According to harmonic transition-state theory on RPBE//rev-vdW-DF2, the reaction HCOOH* → CHOH* + O* on Mo(321) precovered with 1.2 PhEt per nm² (1.67 nm² cell, PhEt: ethylbenzene) has a log10 of the forward rate coefficient in s⁻¹ at 200 °C of 8.9, a log10 of the forward rate coefficient in s⁻¹ at 300 °C of 9.6, a log10 of the forward rate coefficient in s⁻¹ at 400 °C of 10.1 and a lg(k_rev/s⁻¹) at 300 °C, site-normalised, unit coverages of -2.0.

At the r²SCAN+rVV10 level, a free-standing (10-10) film of 6 cation layers cut from wurtzite (P63mc) GaN (2×1 cell, bare, doped with 1 Al for Ga per 33 Å² cell, dopants in the middle layers) (remark: not checked against measurements) shows a solution energy (taking up wurtzite AlN and giving off wurtzite GaN) of 0.036 eV per Al and an absolute difference in vacuum-level step between the doped and undoped films of 0.01 eV.

At the LAK on r²SCAN geometries level, an O atom (bonded to 2 Ga and 1 Zn; 2.30 Å from the defect) at interstitial H (charge -1; as H on metal; nearest metals Ga at 1.5 Å, Zn at 2.1 Å, Ga at 2.5 Å, Ga at 2.8 Å and Ga at 2.9 Å) in a-GaZnO (Ga:Zn = 5:1) (remark: such values missed their lab check; a learned potential made the glass; usually not the lowest form at this charge) shows a C_Q(¹⁷O) of 4.88 MHz.

According to ωB97X-D3(BJ), an intermediate of the gas-phase ligand exchange RhH2F4 + AlH3 → RhH3F3 + AlH2F (quartet, whose only reacting bonds are the old Rh-F and the new Al-F) has a length of the additional Rh-Al bond between the two reactants of 2.86 Å, a Rh–Al Mayer BO (additional inter-reactant bond) of 0.17, a length of the additional H-Al bond between the two reactants of 1.89 Å, a H–Al Mayer BO (additional inter-reactant bond) of 0.27, a q_Hirshfeld (first reactant fragment) of -0.19 e and a net spin population (α − β) on the first reactant moiety of 1.89.

According to HSE06 ΔSCF on r²SCAN+rVV10 geometries, a surface Si atom (bonded to Si and 2 Ge, and to F of the adsorbate; 0.4 Å below the adsorbate-free surface's top heavy atom; one of 2 alike) beside reacted XeF2 (split into Xe (with no bond to the surface) and 2 × F (on Si)) on bare Si0.5Ge0.5(100), with buckled dimers (p(2×2)) (coverage 0.82 per nm²) (remark: its lab check passed, but had no case like this; one random arrangement of the alloy; other products may be lower) has a Si 2p3/2 binding energy (referenced to the vacuum level of the adsorbate-free surface, calibrated to one measured line) of 105.01 eV and a binding energy offset of the silicon 2p3/2 photoemission peak from the substrate's own peak of 0.78 eV.

According to r²SCAN+rVV10, one Xe atom in Si28B24N54C8H10 model of amorphous SiBCN with 8 at.% hydrogen (at one cell's lowest site, centred 2.68 Å from the nearest atom of the undisturbed glass, closest contact Xe to H 2.74 Å) (remark: not checked against measurements; the glass is a bond-switching model; bonds of the glass change; counted from a lower form of the glass) has a dissolution energy (referenced to the free gas, negative if favorable) of 0.28 eV and a ZPE correction to the solution energy of 0.02 eV.

At the r²SCAN+rVV10 level, lutetium-doped Hf0.5Zr0.5O2 in the polar Pca2_1 phase, Lu on 6.25% of cation sites with compensating V_O on 1.56% of O sites (clamped to the polar phase's (001) plane at -2% biaxial strain, in its own lowest orientation, one quasi-random Hf15Zr15Lu2O63 cell) shows an effective number of nearest neighbors of O of 3.4 and an average bond length of O of 2.136 Å.

At the transition-state theory with Eckart tunneling on CCSD(T)//ωB97X-D3(BJ) level, SiH2I2 + CH3SH → SiHI2SCH3 + H2 (gas-phase protonolysis) (remark: the same calculation in ωB97M-V missed its lab check on rates; its basis overbinds saddles with such heavy atoms, so the barrier is probably too low) shows a base-10 logarithm of the limiting high-pressure rate constant k_∞ in cm³ molecule⁻¹ s⁻¹ at 100 °C of -38.6, a base-10 logarithm of the limiting high-pressure rate constant k_∞ in cm³ molecule⁻¹ s⁻¹ at 200 °C of -33.7, a base-10 logarithm of the limiting high-pressure rate constant k_∞ in cm³ molecule⁻¹ s⁻¹ at 300 °C of -30.4 and a base-10 logarithm of the limiting high-pressure rate constant k_∞ in cm³ molecule⁻¹ s⁻¹ at 400 °C of -28.0.

According to G0W0@r²SCAN + r²SCAN+rVV10 relaxation energies, Nb_{In} in AlAs4In3 (P-43m) (an ordered alloy) (remark: spin-orbit coupling matters here, and is left out; less sure for a partly filled d or f shell; a charge may not be stable; not converged with the cell's size; not checked against measurements) has an ε(2+/+) − E_v of 0.33 eV.

According to r2SCAN, vanadium diffusing by the vacancy mechanism in AlCTi2 (P6_3/mmc) (starting from V on Al's site and a vacancy of Al, whose lowest pair has V moved to Ti's site) (remark: not checked against measurements; the host rearranges differently round the pair and the lone vacancy) has a vacancy–solute binding energy, positive for attraction of 0.07 eV.

According to PBE0-D3(BJ)/SMD//B3LYP-D4 with 12 explicit outer waters, the ionization of [Au(CH2N5)(H2O)] in water to its conjugate base [Au(CH2N5)(OH)]⁻ and H⁺ (ligand, in any protonation state: 5-aminotetrazolate) (remark: the same calculation in ωB97M-V/SMD missed its lab check; the method's mean absolute error on like measurements is 2.2 log units) has a pKa (25 °C) of 6.3.

According to HSE06 ΔSCF on r²SCAN geometries, an In atom (with a share of the trapped electrons; neighbours O at 2.11, 2.18, 2.21 and 2.37 Å; nearest metal In at 2.88 Å; 5.15 Å from the defect) at interstitial H (charge -1; as a hydroxyl; nearest metals Zn at 2.4 Å, Zn at 2.6 Å, Ga at 2.7 Å, In at 2.7 Å and In at 3.0 Å) in amorphous In-Ga-Zn-O (In:Ga:Zn = 3:2:1) (remark: not checked against measurements; a learned potential made the glass; metals trap two of the electrons, and in HSE06 such forms are almost never as stable as charge +1; includes a lasting rearrangement of the glass; without the cell's charged background, about 0.2 eV higher per unit of positive charge) has a core-electron binding energy shift ΔCEBE of In 3d from the In mean in the defect-free film of -0.10 eV.

At the LAK on r²SCAN geometries level, an O atom (bonded to 3 In and 1 Ga at 1.92 to 2.29 Å) in amorphous In-Ga oxide (In:Ga = 2:1) (defect-free, quenched sample 5) (remark: such values missed their lab check; a learned potential made the glass) shows a C_Q(¹⁷O) of -2.86 MHz.

According to r²SCAN on HSE06 geometries, Mo_{Ga} in monoclinic Ga2O3 (charge 0, spin 3/2, on the Ga site with 6 O at a mean 2.00 Å, about Cs symmetry, nucleus: Ga with 4 O at 1.82 to 1.86 Å, 3.4 Å from the atom with the most spin, mean of 2 alike) has a C_Q(⁶⁹Ga) of 18.2 MHz and a spin density integrated over the atom's Voronoi cell of 0.005 electrons.

At the DD-r²SCAN level, In_{i} in InP (net spin 1 μB at charge +2 and 0 μB at charge +1) shows a mass-weighted structural difference ΔQ = (Σ m_i ΔR_i²)^½ between charge states +2 and +1 of 1.65 amu^½ Å and a maximum displacement of any atom between the q = +2 and q = +1 geometries of 0.08 Å.

According to r²SCAN+rVV10, NaCl-type MgO supercell (16 f.u.) with 2 Ti and 4 Li substituting for Mg (lowest arrangement found, stress-free, space group C2/m) (remark: not checked against measurements) has a maximum O displacement from the ideal position of 0.16 Å.

At the harmonic transition-state theory on RPBE//rev-vdW-DF2 level, the splitting of surface-bound Si3H8 into adsorbed SiH3SiH2SiH2 and one hydrogen adatom on the silicon-terminated (10-12) face of NbSi2 precovered with 16.9 niobium atoms per square nanometer (1.53 nm² cell) (remark: the surface itself rearranges; the layer rearranges into a lower form than its reference; an adsorbed state may be short-lived; the layer is metastable; no saddle, as the path falls straight to the products; may be too fast, as any rise to the separated fragments isn't counted; a reactant or product has no intact minimum; further bonds break past the saddle) shows a lg(k_rev/s⁻¹) at 300 °C, site-normalised, unit coverages of -5.8.

According to r2SCAN, In_{Zn} in SeZn (charge +1, atom: Se with 3 Zn at 2.49 Å and 1 In at 2.59 Å, 2.6 Å from the defect) has a QTAIM atomic charge of Se in the ground state of -0.79 e and a change in Se Bader charge relative to the perfect crystal of 0.01 e.

At the r2SCAN level, Be-Si co-doped h-BN-like AlN (4.17% Be, 4.17% Si of cation sites), constrained to be planar (stress-free, one quasi-random Al44Be2Si2N48 cell) (remark: not checked against measurements) shows a unit-cell parameter a of 3.267 Å and a lattice constant c of 4.152 Å.

According to PBEsol on r²SCAN+rVV10 geometries, a capacitor at V = 0 (film: wurtzite Al0.75Y0.25N (0001), both electrodes: ZrN (111) with N termination) (8 cation planes thick, ordered alloy with zigzag chains of the rarer cation, rock-salt ZrN strained to fit the film, single domain) (remark: the same calculation in r2SCAN+rVV10 missed its lab check; an electrode reconstructed; an interface reacted; includes any change in the interface's bonding) has a ΔΦ_B for electrons (P away from electrode − P toward electrode) of 0.75 eV.

At the harmonic transition-state theory on r²SCAN+rVV10//rev-vdW-DF2 level, the splitting of surface-bound SiCl4 into adsorbed SiCl3 and one chlorine adatom on the silicon-terminated (110) face of Mo3Si precovered with 8.9 carbon atoms per square nanometer (1.35 nm² cell) (remark: the same calculation in rev-vdW-DF2 missed its lab check on clean surfaces' barriers; the surface itself rearranges; an adsorbed state may be short-lived; may include a further rebuilding of the surface; a lower path may have been missed) shows a lg(k_rev/s⁻¹) at 300 °C, site-normalised, unit coverages of -3.7.

According to HSE06, Se on Si's site next to interstitial F in diamond cubic Si (Fd-3m) (in its lowest form at each charge) has a ΔE^f (q = 0, hydrostatic, ΔV/V_0 = -1.5%) of 135 meV, a ΔE^f (q = 0, hydrostatic, ΔV/V_0 = +1.5%) of -136 meV and a change in defect formation energy at -1% strain under uniaxial stress along [110] for charge state 0, most favorable orientation of -15 meV.

At the HSE06 on r²SCAN geometries level, CSi (F-43m) (in uniaxial strain normal to (110), lateral lattice held) (remark: on a coarse k-mesh that may miss the band edges) shows an energy gap E_g at the strain of maximum r2SCAN stress of 0.95 eV.

At the RPBE on r²SCAN geometries level, La migration by the vacancy mechanism in Ta2C (P-3m1) (on Ta's site, paired with a vacancy of Ta) (remark: not checked against measurements; activation energies built on it missed their lab check) shows an E_m in the (001) plane of 4.75 eV, an upper-bound activation energy for migration in three dimensions of 6.77 eV and an E_saddle,max (solute hops) − E_min (solute–vacancy pair) of 4.75 eV.

At the r²SCAN+rVV10 level, the reaction Ga* + 3 F* + 3 CH3OH(g) → Ga vacancy + Ga(OCH3)3(g) + 3 HF(g) at a top Ga atom (originally bonded to 6 F) on GaF3(01-12) (6-fold coordinated site) (2.01 nm² cell) (remark: this method missed its lab check on which materials etch) shows an overall reaction energy per removed atom of 5.48 eV.

At the optB88-vdW//rev-vdW-DF2 level, SiH3N(CH3)2* splitting into N(CH3)2* and SiH3* on the (112) facet of tetragonal WSi2, Si-terminated, with 12.9 O per nm² preadsorbed (1.24 nm² cell) (remark: the same calculation in rev-vdW-DF2 missed its lab check on clean surfaces' barriers; the surface itself rearranges; may include a further rebuilding of the surface) shows an E_TS − E_IS, with the adsorbed reactant as initial state of 1.77 eV and an apparent activation energy relative to the gas-phase reactant of 0.14 eV.

According to PBEsol at r²SCAN's lattice, O on As's site next to O on As's site in zinc-blende GaAs (F-43m) (charge +2, C2v symmetry, local vibrational mode: the 3rd highest of 6, shared by the defect's O and O) has a harmonic mode frequency ω (64-site supercell, Brillouin zone sampled at one point) of 396 cm-1.

According to r2SCAN, Mg/W co-substituted wurtzite AlN with cation-site fractions of 12.5% Mg and 4.17% W (stress-free, one quasi-random Al40Mg6W2N48 cell, lowest unconstrained path found for polarization reversal in 48 formula units) (remark: not checked against measurements) has a transition-state energy for polarization switching, relative to the initial polar state of 70.1 meV per formula unit.

At the r²SCAN on HSE06 geometries level, the Zr_{Al}–C_{Al} pair in alpha-Al2O3 (R-3c) (charge -1, spin 1/2, about C1 symmetry, nucleus: O with 3 Al at 1.76 to 1.84 Å, 2.49 Å from the atom with the most spin) (remark: this charge is never the stable one; in a test radical the isotropic part was over 25% off the all-electron value) shows a ¹⁷O isotropic hyperfine coupling constant of -43.5 MHz and a ¹⁷O dipolar hyperfine coupling T (A∥ = a_iso + 2T) of -7.67 MHz.

According to harmonic transition-state theory on r²SCAN+rVV10//rev-vdW-DF2, the reaction Ni(CH2CHCH2)(Cp)* → Ni(Cp)* + CH2CHCH2* on Al/Ni-terminated NiAl(110) precovered with 2.1 CH3CH(CH2)CH3 per nm² (0.94 nm² cell) (remark: the same calculation in rev-vdW-DF2 missed its lab check on clean surfaces' barriers; the path may rise further; only an estimate, as no saddle converged; may be too fast, as any rise to the separated fragments isn't counted) has a log10 of the forward rate coefficient in s⁻¹ at 200 °C of 5.2, a log10 of the forward rate coefficient in s⁻¹ at 300 °C of 6.4, a log10 of the forward rate coefficient in s⁻¹ at 400 °C of 7.2 and a log10 of the reactive sticking coefficient at 300 °C, neglecting site blocking by the layer of -3.7.

According to LAK on r²SCAN geometries, an O atom (bonded to 3 In at 2.07 to 2.14 Å) in a-InZnO (In:Zn = 1:1) (defect-free, quenched sample 6) (remark: such values missed their lab check; a learned potential made the glass) has a C_Q(¹⁷O) of 4.59 MHz.

At the PBEsol level, the band of the O-H stretch of hydrogen-bonded OH bonded to Si (the lower in wavenumber of 2 such; one mode per cell) at the reacting site after the step (O)2Hf(NEtMe)2* + H2O → (O)2Hf(NEtMe)(OH)* + HNEtMe (earlier: Hf(NEtMe)4 binds at O-H and loses NEtMe as HNEtMe, then the grafted group loses NEtMe as HNEtMe to another O-H) on a-SiO2 (4.1 OH/nm²) (1.5 nm² cell) (remark: one small patch, and a learned potential made the glass; the product may have lower forms) shows a bond length averaged over the stretching bonds of 1.005 Å.